Simulation summary

At the RPBE ΔSCF on r²SCAN+rVV10 geometries level, an N atom (in C6H18N3Ti; bonded to 2 C and Ti, and to W of the surface; one of 2 alike) of the adsorbed product of the step Ti(NMe2)4 → Ti(NMe2)3* + NMe2* on bare W(110) slab (θ = 0.88 nm⁻²) (remark: its lab check passed, but had no case like this; the product may have lower forms) shows a N 1s binding energy (referenced to the Fermi level, calibrated to one measured line) of 398.47 eV.